* tetragonal CrHfNbO6 in P42nm, No. 102: r2SCAN+U single-axis rms displacement u_rms (Cr, 298 K) 0.056 angstrom, single-axis rms displacement u_rms (Hf, 298 K) 0.066 angstrom, single-axis rms displacement u_rms (Nb, 298 K) 0.062 angstrom, single-axis rms displacement u_rms (O, 298 K) 0.073 angstrom